Computed values

elpasolite Cs2LiLaI6
functional: RPBE
hole effective mass mh* harmonically averaged over directions: 1.245 m_0
G_VRH: 5.17 GPa
E_Hill: 13.32 GPa
second-order elastic constant C11: 16.86 GPa
second-order elastic constant C12: 7.35 GPa

tetragonal SrNb2O6 (strontium niobium oxide) (P4/mmm)
functional: r2SCAN meta-GGA
remark: doubtful
hole effective mass mh* harmonically averaged over directions: 1.440 m_0

rhombohedral Sc5AlN6 (scandium aluminum nitride) (R3)
functional: DFT (PBEsol)
remark: doubtful
hole effective mass mh* harmonically averaged over directions: 0.380 m_0

rhombohedral AgLi7O4 (silver lithium oxide) (R-3m)
functional: PBE+D3(BJ)
hole effective mass mh* harmonically averaged over directions: 2.081 m_0

monoclinic ordered Si1.5Ge1.5N4 (Pm), +1% biaxial strain in the (001) plane, other dimensions held
functional: DFT-LDA
hole effective mass mh* harmonically averaged over directions: 1.167 m_0

elpasolite Cs2KInF6, +4.5% shear strain between [110] and [001]
functional: mBJ
remark: doubtful
hole effective mass mh* harmonically averaged over directions: 4.227 m_0

monoclinic ScCu4In3O8 (scandium copper indium oxide) (C2/m), +1.6% biaxial strain in the (001) plane, other dimensions held
functional: DFT (PBE)
remark: doubtful
hole effective mass mh* harmonically averaged over directions: 3.124 m_0
E(ε) − E(0): 6.298 meV/atom

tetragonal ordered Sn0.5Si0.5O2 (I-4), -0.5% biaxial strain in the (110) plane
functional: PBE+D3(BJ)
remark: doubtful
hole effective mass mh* harmonically averaged over directions: 4.415 m_0